Compound  Symmetry  System  Method  Remark  Result
Cs4SrCaMg2Bi4  I-42m  -  GGA-PBEsol  -  electron effective mass m* 0.11 mₑ
AsS  #19  neutral interstitial As (As_i), As-rich environment, 32 atoms per supercell  HSE06+D3(BJ)  doubtful: it includes the strain energy of another functional's geometry  E_f 0.82 eV
Ti2InN  #194  Mg substituting for Ti (MgTi), 1 out of 16  LDA  doubtful: it includes the strain energy of another functional's geometry  substitutional energy 1.61 eV
NiWP2  #194  (10-10) slab, film 14.4 angstroms in thickness  r2SCAN+rVV10  -  specific surface energy 2.18 J/m²
TiMnO4  #13  (001) slab, film 4.9 angstroms in thickness  HISS  not the ground state; doubtful: it includes the strain energy of another functional's geometry  specific surface energy 1.32 J/m²
Cs2NaAlF6  #225  -  PBEsol+D3(BJ)  -  theoretical widest DOS gap near the Fermi level E_F 6.915 eV; theoretical energy of the lowest unoccupied state relative to the highest occupied state 6.915 eV
ZrSe  P63/mmc  -  r2SCAN+SOC  -  atomic volume 20.0 Å³/atom
Mg9LaY2  R-3m  Ba substituting for La, 1 in 4  PET-MAD-S 1.6 (machine-learned potential)  -  substitutional energy 0.14 eV
Ti2VO6  #21  In substituting for vanadium (In_V), 1 out of 4  LDA  -  DOS near E_F (about ±0.4 eV) 0.289 states/eV per atom; spin polarization P close to the Fermi level 30.46 %; total magnetic moment per cell 1.974 Bohr magnetons; maximum local spin moment 1.248 Bohr magnetons
RaAg2SnSe4  #23  -  PET-MAD-S 1.6 (machine-learned potential)  without LO-TO splitting  highest phonon wavenumber at q = 0 (without LO–TO splitting) 218 1/cm
Sc3Ru2Co  P4/mmm  (110) surface, 8.9 Å film  GGA-PBEsol  -  vacuum work function 4.07 eV
Cu2MnSiSe4  #121  -  r2SCAN+rVV10  -  maximum local spin moment 4.404 Bohr magnetons